LiFeRuO4 (space group Imma) by r2SCAN → average volume per atom 10 Å³/atom
O5 Te1 W1 (space group P-1) by r2SCAN+D4 → average volume per atom 14 Å³/atom
Fe4 Li1 Se4 (space group Cmm2) by r2SCAN → average volume per atom 21 Å³/atom
Cs2SrSn4 (space group Cmcm) by PBE → average volume per atom 50 Å³/atom